Crystal & Symmetry & Theory & Result \\
\hline
Mo3Re2C & P4132 & DFT (r2SCAN) & D$_{calc}$ 13.59 g/cc; E$_{hull}$ (compound itself excluded from the hull) 82 meV per atom; E$_{coh}$ 6.59 eV atom⁻¹; electronic DOS g(E$_{F}$) 0.80 per eV per atom \\
TaTlBr$_{6}$ & #15 & r2SCAN+rVV10 & D$_{calc}$ 5.92 g/cc; E$_{hull}$ (compound itself excluded from the hull) -24 meV per atom; E$_{coh}$ 3.50 eV atom⁻¹ \\